[PBEsol] Heusler Co₂FeSi, (001) biaxial strain, ε∥ = +1%, ε⊥ = 0: mean distance to the nearest neighbour = 2.426 Å, shortest distance from Si to its first shell of neighbours = 2.426 Å, longest distance from Si to its first shell of neighbours = 2.426 Å
[PBEsol] rhombohedral Sc₆YN₇ [R3̄m], (0001) biaxial strain, ε∥ = -1.5%, ε⊥ = 0: mean distance to the nearest neighbour = 2.235 Å, shortest distance from Y to its first shell of neighbours = 2.331 Å, longest distance from Y to its first shell of neighbours = 2.331 Å
[PBE] cubic Au₇Nb [Im3̄m], fixed FeAu₇ cell: mean distance to the nearest neighbour = 2.830 Å, mean distance from the Nb site to its 8 nearest neighbours = 2.830 Å
[PBE+D3(BJ)] orthorhombic VW₃S₈ [Pmm2], +2.4% shear, axes [001] and [100]: mean distance to the nearest neighbour = 2.374 Å, shortest distance from V to its first shell of neighbours = 2.332 Å, longest distance from V to its first shell of neighbours = 2.363 Å
[PBEsol] rhombohedral NiCo₄Fe₅ [R3̄m], (0001) biaxial strain, ε∥ = +2.25%, ε⊥ = 0: mean distance to the nearest neighbour = 2.414 Å, shortest distance from Ni to its first shell of neighbours = 2.437 Å, longest distance from Ni to its first shell of neighbours = 2.478 Å
[PBEsol] rhombohedral ordered Sc₀.₇₅In₀.₂₅N [R3̄m], uniaxial ε_[0001] = -4.5%, ε⊥ = 0: mean distance to the nearest neighbour = 2.214 Å, shortest distance from N to its first shell of neighbours = 2.194 Å, longest distance from N to its first shell of neighbours = 2.269 Å
[PBEsol] orthorhombic Al₄Ni₂TaTi [Pmm2], +0.75% shear, axes [001] and [010]: mean distance to the nearest neighbour = 2.545 Å, shortest distance from Al to its first shell of neighbours = 2.437 Å, longest distance from Al to its first shell of neighbours = 3.188 Å
[PBEsol] monoclinic Sn₈Cu₃Au₅ [P2/m], uniaxial ε_[001] = +2%, ε⊥ = 0: mean distance to the nearest neighbour = 2.715 Å, shortest distance from Au to its first shell of neighbours = 2.608 Å, longest distance from Au to its first shell of neighbours = 2.922 Å
[PBEsol] Li2MnO2 [P-3m1], +1.5% uniaxial strain along [0001], other dimensions held: mean distance to the nearest neighbour = 2.000 Å, shortest distance from Li to its first shell of neighbours = 1.940 Å, longest distance from Li to its first shell of neighbours = 2.073 Å
[PBEsol] monoclinic CrNb₃C₂ [Cm], fixed Nb₃WC₂ cell: mean distance to the nearest neighbour = 2.100 Å, mean distance from the Cr site to its 3 nearest neighbours = 2.026 Å
[PBE] molybdenum(IV) sulfide, two-dimensional (2D) nanosheet, fixed TaS₂ cell: mean distance to the nearest neighbour = 2.453 Å, height between the outermost atoms = 2.972 Å, mean distance from the Mo site to its 6 nearest neighbours = 2.453 Å
[PBEsol] tetragonal TaSF₂ [P4/mmm], (001) biaxial strain, ε∥ = +2%, ε⊥ = 0: mean distance to the nearest neighbour = 2.132 Å, shortest distance from S to its first shell of neighbours = 2.333 Å, longest distance from S to its first shell of neighbours = 2.333 Å
[PBEsol] B1 potassium iodide, uniaxial ε_[110] = -1.5%, ε⊥ = 0: mean distance to the nearest neighbour = 3.481 Å, shortest distance from K to its first shell of neighbours = 3.481 Å, longest distance from K to its first shell of neighbours = 3.507 Å
[r²SCAN] orthorhombic SnGeS₃Se [Ima2], (001) biaxial strain, ε∥ = +3%, ε⊥ = 0: mean distance to the nearest neighbour = 2.498 Å, shortest distance from Se to its first shell of neighbours = 2.606 Å, longest distance from Se to its first shell of neighbours = 2.700 Å
[r²SCAN] ZnGeAs2 [R3m], +5.4% shear strain between [1-100] and [0001]: mean distance to the nearest neighbour = 2.418 Å, shortest distance from Zn to its first shell of neighbours = 2.382 Å, longest distance from Zn to its first shell of neighbours = 2.542 Å
[PBEsol] tetragonal Co₆TaTi [P4/mmm], uniaxial ε_[100] = +2%, ε⊥ = 0: mean distance to the nearest neighbour = 2.503 Å, shortest distance from Co to its first shell of neighbours = 2.492 Å, longest distance from Co to its first shell of neighbours = 2.560 Å